DFT results

- Pd9Cu2Bi (P4/mmm), Au substituting for Pd (site 2 of 4), 1 in 18: SG4 substitutional energy -0.1 eV
- C15 Cr2Ti, Ta at the Ti position (Ta_Ti), on 1 of 8 sublattice sites: PBEsol substitutional energy -0.2 eV
- AlSc2Y (#99), Pb at the Al position (Pb_Al), on 1 of 8 sublattice sites: PBEsol substitutional energy 0.0 eV
- chalcopyrite magnesium germanium phosphide, Bi at the Mg position (Bi_Mg), on 1 of 10 sublattice sites: PBEsol substitutional energy 2.8 eV
- Mg2Sc3Pt3 (P63/mcm), Co substituting for Pt, 1 in 12: PET-OMat-S (machine-learned potential) substitutional energy 2.3 eV
- Zr3AlC2 MAX phase (P63/mmc), Pb substituting for Zr (6-fold site), 1 in 18: r²SCAN-L (remark: doubtful: it includes the strain energy of another functional's geometry) substitutional energy 7.5 eV
- Rh3Ir3Sc2B4 (#10), Ru at the Ir position (Ru_Ir) (site 1 of 2), on 1 of 6 sublattice sites: BEEF-vdW (remark: doubtful: it includes the strain energy of another functional's geometry) substitutional energy 0.0 eV
- chalcopyrite CuAlS2 (I-42d), Se substituting for Cu, 1 in 8: r²SCAN+SOC (remark: doubtful: it includes the strain energy of another functional's geometry) substitutional energy 3.0 eV
- Ga4Co3Mn (#123), Ni at the Co position (Ni_Co) (8-fold site), on 1 of 12 sublattice sites: r2SCAN (remark: doubtful) substitutional energy -0.4 eV
- Cr2FeSrO8 (#147), Cl at the O position (Cl_O) (1-fold site), on 1 of 24 sublattice sites: r2SCAN substitutional energy 0.9 eV
- pyrite-type lead(IV) oxide, Ag at the Pb position (Ag_Pb), on 1 of 8 sublattice sites: PBEsol (remark: doubtful) substitutional energy 4.0 eV
- Hf2TiC2N (#156), Se at the C position (Se_C) (next to 3 Hf and 3 Ti), on 1 of 8 sublattice sites: PET-OMat-S (machine-learned potential) substitutional energy 1.7 eV
- TiIrCuAl (F-43m), Pt substituting for Ir, 1 in 8: PBEsol substitutional energy -0.3 eV
- tetragonal BSi2P (I-42d, tetragonal), zinc-for-boron substitution, site fraction 1/10: r2SCAN substitutional energy 2.6 eV
- NiIr4Ca2P3 (#115), Mn at the Ir position (Mn_Ir) (site 3 of 3), on 1 of 12 sublattice sites: MACE-MPA-0 (machine-learned potential) substitutional energy 0.5 eV
- orthorhombic zinc silicon nitride (#33), Nb at the Si position (Nb_Si), on 1 of 8 sublattice sites: optB88-vdW (remark: doubtful: it includes the strain energy of another functional's geometry) substitutional energy 2.5 eV
- SnGeSi6 (Pmm2), P substituting for Ge, 1 in 4: r²SCAN+rVV10 (remark: doubtful) substitutional energy 0.3 eV
- Ag3Te2 (#3), Li at the Ag position (Li_Ag) (10-fold site), on 1 of 18 sublattice sites: r²SCAN+rVV10 (remark: doubtful: it includes the strain energy of another functional's geometry) substitutional energy -1.3 eV
- C11b Cr2Al (I4/mmm), Ag substituting for Cr, 1 in 18: SevenNet-0 (machine-learned potential) substitutional energy 1.6 eV
- BaCaZnS3 (Cmcm), Hg substituting for Zn, 1 in 6: WC (remark: doubtful: it includes the strain energy of another functional's geometry) substitutional energy 1.3 eV
- CuKRbAs (#11), Ba at the Rb position (Ba_Rb), on 1 of 8 sublattice sites: vdW-DF2 (remark: doubtful: it includes the strain energy of another functional's geometry) substitutional energy 0.4 eV
- Pd3B (Pnma), Au substituting for Pd (14-fold site), 1 in 24: r2SCAN substitutional energy 0.6 eV
- CoRuVSi3 (#160), Pt at the Ru position (Pt_Ru), on 1 of 4 sublattice sites: LDA (remark: doubtful: it includes the strain energy of another functional's geometry) substitutional energy -0.8 eV
- Ag3BaTe3 (#148), Se at the Te position (Se_Te), on 1 of 12 sublattice sites: r2SCAN substitutional energy -0.2 eV
- Al9Hf2Sc (#123), Pb at the Al position (Pb_Al) (site 4 of 4), on 1 of 36 sublattice sites: r2SCAN substitutional energy 1.7 eV
- pyrite-type SiN2, Co at the Si position (Co_Si), on 1 of 16 sublattice sites: PBEsol substitutional energy 3.2 eV
- BiTl2AsTe4 (#10), Ge at the As position (Ge_As), on 1 of 4 sublattice sites: N12 substitutional energy 0.0 eV
- ordered Ga0.875Al0.125P0.375As0.625 (#8), S at the P position (S_P) (site 3 of 3), on 1 of 6 sublattice sites: AM05 (remark: doubtful: it includes the strain energy of another functional's geometry) substitutional energy 0.4 eV
- A15 V3Sb, As at the Sb position (As_Sb), on 1 of 8 sublattice sites: vdW-DF-cx (remark: doubtful: it includes the strain energy of another functional's geometry) substitutional energy -0.8 eV
- PtTe (#166), P at the Pt position (P_Pt), on 1 of 14 sublattice sites: PET-OMAD-S (machine-learned potential) (remark: doubtful: it includes the strain energy of another functional's geometry) substitutional energy 0.3 eV
- Zn3Hf3N (#227), Ag at the Zn position (Ag_Zn) (6-fold site), on 1 of 12 sublattice sites: HSE06 substitutional energy 0.4 eV
- Ni5Cu7 (C2/m), Pt substituting for Ni (next to 10 Cu and 2 Ni), 1 in 15: PET-OMat-S (machine-learned potential) substitutional energy -0.4 eV